Simulation summary

We ran LAK with a full core hole on r2SCAN geometries on the O atom (of those within 4 Å) whose 1s level changes most at an O vacancy (charge 0) in low-density a-InGaZnO4 (ρ = 4.75 g/cm³) (remark: such values missed their lab check; a learned potential made the glass; some sites aren't minima in HSE06; some sites include a lasting rearrangement of the glass) and found that its centroid of the O K-edge X-ray absorption spectrum from 528 to 548 eV, broadened by 1 eV, aligned to the experimental peak of ZnO and averaged over the 5 O sites coordinated by 2 In and 1 Zn is 538.28 eV, its centroid of the O K-edge X-ray absorption spectrum between 528 and 548 eV, broadened by 1 eV, aligned to the experimental peak of ZnO and averaged over the 6 sites where O is coordinated by 1 In, 1 Ga and 1 Zn is 538.39 eV, its average defect-induced shift in the oxygen K-edge absorption onset over 32 sites, each referenced to the same atom without the defect is -0.42 eV, its O K-edge absorption onset shift relative to the same atom without the defect, minimum over 32 sites is -1.41 eV, its highest value over 32 sites of the oxygen K-edge X-ray absorption onset shift, referenced to the same atom without the defect is 0.22 eV and its O K-edge onset shift std. dev. (1σ, 32 sites) is 0.38 eV.
We ran r2SCAN with half a core hole on the O atom (of those within 4 Å) whose 1s level changes most at an O vacancy (charge 0) in amorphous phase of In-Ga-Zn-O with 2:1:2 cation stoichiometry (remark: such values missed their lab check; a learned potential made the glass; some sites may ionize in a larger cell; some sites include a lasting rearrangement of the glass) and found that its centroid of the O K-edge X-ray absorption spectrum between 528 and 548 eV, broadened by 1 eV, aligned to the experimental peak of ZnO and averaged over the 5 sites where O is coordinated by 2 In, 1 Ga and 1 Zn is 538.49 eV, its centroid of the O K-edge X-ray absorption spectrum from 528 to 548 eV, broadened by 1 eV, aligned to the experimental peak of ZnO and averaged over the 3 O sites coordinated by 1 In and 2 Ga is 538.92 eV, its average defect-induced shift in the oxygen K-edge absorption onset over 27 sites, each referenced to the same atom without the defect is -0.32 eV and its O K-edge absorption onset shift relative to the same atom without the defect, minimum over 27 sites is -1.46 eV.